First-principles data

At the DFT-r2SCAN level, hcp-Ru STGB (20-21)[1-210] with Si solute (replacing Ru at the most open boundary site, coverage of one solute atom per 0.72 nm²) (remark: this method missed its lab check) shows a segregation energy from substitutional solution in bulk ruthenium (negative when the solute is bound) of -0.34 eV.